DFT results

La8Bi4SbTe3 (R-3m), neutral Te vacancy, supercell size: 32 atoms, reference: pure elements / PBEsol / energy of formation: 4.24 eV
La2Pt4AlSi3 (C222), neutral Pt vacancy (site 3 of 3), supercell size: 30 atoms, reference: pure elements / HSE06 (remark: doubtful: it includes the strain energy of another functional's geometry) / energy of formation: 3.57 eV
Zr3Pt4Si4 (Immm), neutral Si-on-Zr antisite (13-fold site), supercell size: 33 atoms, reference: pure elements / HSE06 (remark: doubtful: it includes the strain energy of another functional's geometry) / energy of formation: 4.35 eV
TaPd6Al (P4/mmm), neutral Ta vacancy, 32-atom cell, from the pure elements / HSE06 (remark: doubtful: it includes the strain energy of another functional's geometry) / energy of formation: 3.14 eV
Sn3Se4 (R-3m), neutral Se vacancy (6-fold site), 28-atom cell, Se-rich / SevenNet-0 (machine-learned potential) (remark: doubtful: it includes the strain energy of another functional's geometry) / energy of formation: 0.89 eV
BaMg2AgIn (I4mm), neutral In vacancy, 45-atom cell, from the pure elements / HSE06 (remark: doubtful: it includes the strain energy of another functional's geometry) / energy of formation: 0.73 eV
Ta4SiC2 (Cmcm), neutral interstitial H atom, supercell size: 42 atoms, reference: pure elements / PBEsol / energy of formation: 0.24 eV
Sr5Pd2Ag (Fmmm), neutral N interstitial, 32-atom cell, from the pure elements / SevenNet-0 (machine-learned potential) / energy of formation: -0.71 eV
In4GaAlP6 (P3m1), neutral P vacancy (site 4 of 6), supercell size: 48 atoms, reference: pure elements / HSE06 (remark: doubtful: it includes the strain energy of another functional's geometry) / energy of formation: 3.58 eV
NbSi7C8 (P-4m2), neutral Si vacancy (site 3 of 3), 64-atom cell, from the pure elements / PBEsol / energy of formation: 5.25 eV
ScIrCoB2 (I-4m2), neutral Ir-on-Co antisite, supercell size: 25 atoms, reference: pure elements / LDA (remark: doubtful: it includes the strain energy of another functional's geometry) / energy of formation: 0.03 eV
Mg6CrNiO8 (P4/mmm), neutral O vacancy (next to 2 Cr and 4 Mg), supercell size: 32 atoms, reference: pure elements / r2SCAN / energy of formation: 6.03 eV
TiWMoAl (F-43m), neutral Ti-on-Al antisite, 32-atom cell, from the pure elements / PBEsol / energy of formation: -0.53 eV
YCo2P2 (P-3m1), neutral P vacancy, supercell size: 30 atoms, reference: pure elements / PET-OMat-S (machine-learned potential) / energy of formation: 4.01 eV
TaCl4 (C2/m), neutral Cl vacancy (site 1 of 3), 40-atom supercell, Cl-rich conditions / HSE06+D3(BJ) (remark: doubtful: it includes the strain energy of another functional's geometry) / energy of formation: 4.38 eV
Cu2Cr3SbS8 (R-3m), neutral S interstitial, supercell size: 28 atoms, reference: pure elements / MACE-MPA-0 (machine-learned potential) / energy of formation: 2.16 eV